HSE06 + spin-orbit coupling gives Cd0.375Mg0.625S0.0625Te0.9375/CdMgTe (12.5% Cd), pseudomorphic on CdTe(001) an electron barrier from the first layer into the second of 0.315 eV, a hole barrier from the first layer into the second of 0.174 eV, a calculated first layer's gap of 2.151 eV and a calculated second layer's gap of 2.640 eV. HSE06 + spin-orbit coupling gives AlSb/AlGaSb (37.5% Al), pseudomorphic on InAs(001) an electron barrier from the first layer into the second of -0.070 eV, a hole barrier from the first layer into the second of -0.285 eV, a calculated first layer's gap of 1.419 eV and a calculated second layer's gap of 1.064 eV. HSE06 + spin-orbit coupling gives AlP/InGaP (6.25% In), pseudomorphic on GaP(001) an electron barrier from the first layer into the second of 0.586 eV, a hole barrier from the first layer into the second of -0.630 eV, a calculated first layer's gap of 2.204 eV and a calculated second layer's gap of 2.161 eV. HSE06 + spin-orbit coupling gives Hg0.1875Zn0.3125Mg0.5S/HgZnS (37.5% Hg), pseudomorphic on GaAs(001) an electron barrier from the first layer into the second of -0.590 eV, a hole barrier from the first layer into the second of -0.522 eV, a calculated first layer's gap of 2.944 eV and a calculated second layer's gap of 1.832 eV. HSE06 + spin-orbit coupling gives In0.6875Al0.25Ga0.0625As0.5625P0.4375/In0.5Ga0.5As0.8125P0.1875 on InP(001) an electron barrier from the first layer into the second of -0.251 eV, a hole barrier from the first layer into the second of -0.261 eV, a calculated first layer's gap of 1.301 eV and a calculated second layer's gap of 0.789 eV. HSE06 + spin-orbit coupling gives MgSe/InAsP (56.25% P), pseudomorphic on InP(110) (remark: this method failed a lab check: barrier for electrons) an electron barrier from the first layer into the second of -0.919 eV. a dielectric-dependent hybrid + spin-orbit coupling predicts that SrGeO3/LaAl0.75Sc0.25O3, pseudomorphic on SrGeO3(001) (remark: this method failed a lab check: barrier for electrons) has an electron barrier from the first layer into the second of 3.104 eV. HSE06 + spin-orbit coupling predicts that AlP/AlGaP (37.5% Al), pseudomorphic on GaP(001) has an electron barrier from the first layer into the second of 0.390 eV, a hole barrier from the first layer into the second of -0.379 eV, a calculated first layer's gap of 2.204 eV and a calculated second layer's gap of 2.215 eV. HSE06 + spin-orbit coupling gives AlAs/GaAs0.8125Sb0.1875 on In0.5Al0.5P(001) an electron barrier from the first layer into the second of -0.123 eV, a hole barrier from the first layer into the second of -0.880 eV, a calculated first layer's gap of 1.979 eV and a calculated second layer's gap of 0.977 eV. HSE06 + spin-orbit coupling predicts that AlGaSb (56.25% Al)/InAs, pseudomorphic on InAs(001) has an electron barrier from the first layer into the second of -1.322 eV, a hole barrier from the first layer into the second of 0.398 eV, a calculated first layer's gap of 1.224 eV and a calculated second layer's gap of 0.300 eV. HSE06 + spin-orbit coupling gives Zn0.875Mg0.125S0.5625Te0.4375/Zn0.5625Cd0.4375S0.75Te0.25, pseudomorphic on GaAs(001) an electron barrier from the first layer into the second of -0.648 eV, a hole barrier from the first layer into the second of 0.195 eV, a calculated first layer's gap of 2.177 eV and a calculated second layer's gap of 1.725 eV. HSE06 + spin-orbit coupling predicts that CdMgTe (62.5% Cd)/HgCdTe (68.75% Hg), pseudomorphic on CdTe(110) has an electron barrier from the first layer into the second of -1.151 eV, a hole barrier from the first layer into the second of -0.564 eV, a calculated first layer's gap of 1.821 eV and a calculated second layer's gap of 0.107 eV. HSE06 + spin-orbit coupling predicts that AlAsP (50% P)/GaP, pseudomorphic on AlP(001) has an electron barrier from the first layer into the second of 0.490 eV, a hole barrier from the first layer into the second of -0.241 eV, a calculated first layer's gap of 1.900 eV and a calculated second layer's gap of 2.149 eV. HSE06 + spin-orbit coupling predicts that SiGe (9.375% Ge)/SiGe (56.25% Ge), pseudomorphic on Si0.4375Ge0.5625(001) has an electron barrier from the first layer into the second of 0.431 eV, a hole barrier from the first layer into the second of -0.250 eV, a calculated first layer's gap of 0.776 eV and a calculated second layer's gap of 0.958 eV. HSE06 + spin-orbit coupling gives GaP/AlPSb (12.5% Sb), pseudomorphic on GaP(110) an electron barrier from the first layer into the second of -0.710 eV, a hole barrier from the first layer into the second of -0.062 eV, a calculated first layer's gap of 2.218 eV and a calculated second layer's gap of 1.446 eV. HSE06 + spin-orbit coupling gives AlGaP (25% Al)/GaAsP (75% P), pseudomorphic on Al0.3125Ga0.6875P(001) an electron barrier from the first layer into the second of 0.132 eV, a hole barrier from the first layer into the second of -0.361 eV, a calculated first layer's gap of 2.235 eV and a calculated second layer's gap of 2.006 eV.